Task: estimate the HISS result for MgZn3Se4 (space group P-43m).
Answer: bulk modulus 63 GPa

Task: estimate the TM result for S1 Te7 V2 W2 (space group #156) ((0001) in-plane biaxial strain of +2%).
Answer: calculated band gap 0.00 eV

Task: estimate the PBEsol result for Cd4 Mn1 S4 Se1 (space group #82) (FM state).
Answer: electron effective mass 0.07 m_e

Task: estimate the PBEsol result for TaNb2WCo8 intermetallic (space group #156).
Answer: bulk modulus 278 GPa